{"formula": "Sc2TeS2", "sg": "Immm", "case": "(011) surface, ending in S over Sc, from the bulk band edges", "xc": "r2SCAN+rVV10", "electron affinity [eV]": 4.57}